The reaction Te-O + NH3 → Te-NH2 + H-O of one molecule with one Te-O bond in amorphous TeO2 (lowest found in a search over such bonds) was studied in rev-vdW-DF2 on r2SCAN+rVV10 geometries (remark: barely checked against measurements; a learned potential made the glass; probably about 0.2 eV too low, to judge by coupled cluster on molecules), where its transition state energy ETS (referenced to the free gas and pristine glass) equals 0.74 eV.
The reaction Al-O + HCl → Al-Cl + H-O of one molecule with one Al-O bond in vitreous Al2SiO5 (mean over 2 typical bonds) was studied in r2SCAN on r2SCAN+rVV10 geometries (remark: barely checked against measurements; a learned potential made the glass; probably about 0.2 eV too low, to judge by coupled cluster on molecules; the search is unsure in glasses with a metal; many such bonds gave no path; the molecule may have easier ways to react; at some sites the attacked bond doesn't fully break; at some sites a higher saddle may lie on the way), where its transition state energy ETS (referenced to the free gas and pristine glass) equals 3.39 eV.
The reaction Ge-Se + HCl → Ge-Cl + H-Se of one molecule with one Ge-Se bond in vitreous GeSe2 (at one 2.44 Å bond picked for a low transition state, with the attacked Ge bonded to 2 Se, and the leaving Se to 2 Ge at an angle of 94° to the bond) was studied in r2SCAN on r2SCAN+rVV10 geometries (remark: barely checked against measurements; a learned potential made the glass; probably about 0.2 eV too low, to judge by coupled cluster on molecules; the attacked bond doesn't fully break), where its transition state energy ETS (referenced to the free gas and pristine glass) equals 0.62 eV and its ΔE‡ relative to the molecule's lowest minimum beside the bond equals 0.52 eV.
The reaction Si-O + HCl → Si-Cl + H-O of one molecule with one Si-O bond in borosilicate glass (BSG) with 4 B atoms per 15 Si atoms (Si30B8O72 cell) (at one 1.62 Å bond picked as typical, with the attacked Si bonded to 4 O, and the leaving O to 2 Si at an angle of 130° to the bond) was studied in r2SCAN on r2SCAN+rVV10 geometries (remark: barely checked against measurements; the glass is a bond-switching model; probably about 0.2 eV too low, to judge by coupled cluster on molecules; the highest of 2 saddles), where its transition state energy ETS (referenced to the free gas and pristine glass) equals 1.83 eV and its ΔE‡ relative to the molecule's lowest minimum beside the bond equals 0.91 eV.
Within PBE0-D3(BJ) on r2SCAN+rVV10 geometries, the reaction Al-O + H2 → Al-H + H-O of one molecule with one Al-O bond in vitreous HfAl2O5 (at one 1.79 Å bond picked as typical, with the attacked Al bonded to 4 O, and the leaving O to 1 Al and 2 Hf at angles of 120° and 128° to the bond) (remark: barely checked against measurements; a learned potential made the glass; other bonds change too; probably about 0.2 eV too low, to judge by coupled cluster on molecules; the search is unsure in glasses with a metal; the attacked bond doesn't fully break) is found to have a transition state energy ETS (referenced to the free gas and pristine glass) of 2.38 eV and a ΔE‡ relative to the molecule's lowest minimum beside the bond of 2.21 eV.
Within rev-vdW-DF2//r2SCAN+rVV10, the reaction H(g) + NH2* → NH* + H2(g) (abstraction by a radical) at a surface Si atom on 2×1-reconstructed 3C-SiC(001) surface, otherwise fully H-terminated (a neighbouring Si bears H, 1.52 nm² cell) (remark: r2SCAN+rVV10 missed its lab check on barriers) is found to have an energy of the transition state above the separated reactants of 0.11 eV and a reverse reaction barrier relative to the adsorbed product state of 0.53 eV.
The reaction Si-H + NH3 → Si-NH2 + H2 of one molecule with one Si-H bond in amorphous H12Si108 (a-Si:H, 10 at.% H) (lowest found in a search over such bonds) was studied in rev-vdW-DF2 on r2SCAN+rVV10 geometries (remark: barely checked against measurements; a learned potential made the glass; some cells of the glass have a lower form; probably about 0.2 eV too low, to judge by coupled cluster on molecules), where its transition state energy ETS (referenced to the free gas and pristine glass) equals 0.45 eV.
The etch step (*O)2SiF(OH) + HF(g) + NH3(g) → (*O)2SiF2 + H2O(g) + NH3(g) (HF replacing OH, with NH3 as the proton's relay) on hydroxylated α-quartz SiO2(0001) (9.7 geminal silanols/nm²) (1.44 nm² cell) was studied in RPBE//r2SCAN+rVV10 (remark: r2SCAN+rVV10 missed its lab check on barriers; a higher saddle may lie on the way; the saddle covers only a later part of the step; the saddle may be that of another motion), where its ΔETS vs. isolated reactants equals 0.20 eV.